1. PdSe5SF2 [P1]: GW (G0W0 from r²SCAN) calculated minimum direct band gap 2.075 eV
2. ZnLuAlSe4 [I-4], at 4 GPa: HSE06 calculated minimum direct band gap 2.791 eV, median of the energy distribution of optical transitions 5.589 eV
3. PtS [P4_2/m], +2% biaxial strain in the (100) plane: GFN1-xTB (tight binding) calculated minimum direct band gap 0.377 eV; vs expt.: unstrained PtS (tetragonal, B17, P42/mmc): optical gap = 0.8 eV (polycrystal)
4. Cd2ZnS3 [P3m1]: PBEsol calculated minimum direct band gap 1.116 eV
5. CsPCl6 [F-43m]: LDA calculated minimum direct band gap 0.894 eV
6. NaHgSe [C2/m], +2% uniaxial strain along [001], other dimensions held: B3PW91 calculated minimum direct band gap 2.345 eV
7. UBi2O6 [P-3m1], +1.5% biaxial strain in the (0001) plane, other dimensions held: PBEsol calculated minimum direct band gap 1.705 eV
8. LiBa4Bi3O12 [Im-3m], -2% uniaxial strain along [111]: B3PW91 calculated minimum direct band gap 2.394 eV
9. C3H20N4Se10 [Fmm2]: LDA calculated minimum direct band gap 1.223 eV
10. B4P3As [P3m1], +2.4% shear strain between [11-20] and [1-100]: GW (G0W0 from r²SCAN) calculated minimum direct band gap 3.127 eV
11. Ag4CuAuNb2Te8 [I-4m2], at 3 GPa: HSE06 calculated minimum direct band gap 1.810 eV
12. SnMg5Se4Te2 [P3m1]: DD-RSH-CAM calculated minimum direct band gap 2.337 eV